Simulation summary

Calculations on the Ga-O bond-breaking step in wet etching of Ga$_2$O$_3$ (modeled by the GaCl$_2$(H$_2$O)-OGa(OH)$_2$(H$_2$O) cluster) by liquid water (hydrolytic cleavage in neat water with 3 additional explicit waters) with r2SCAN-D4/SMD//B3LYP-D4 (remark: this method missed its lab check; the change with temperature is unreliable; the metal has fewer neighbors than in many solids, so may react far more easily than its film; the metal may hold too few waters; ωB97M-V's barriers on metals are below measured ones; forms with a further bridge, which can be much lower, were left out) yield a lg(k/s⁻¹) per bond from Eyring theory in pure H2O at 80 °C of 8.2 and a lg(k/s⁻¹) per bond from Eyring theory in pure H2O at 160 °C of 8.0.